DFT results

Crystal & System & Functional & Remark & Harmonic normal-mode frequency [cm⁻¹] \\
\hline
OH-terminated α-cristobalite SiO$_2$(101) with 4.9 single Si-OH groups per nm² & band of the bend of OH bonded to Hf and Si (one mode per cell) at the reacting site before the step O-HfI3* + H2O → O-HfI2(OH)* + HI (earlier: HfI4 binds at O-H and loses I as HI), 1.6 nm² cell & PBEsol & such values missed their lab check in r2SCAN+rVV10 & 1176 \\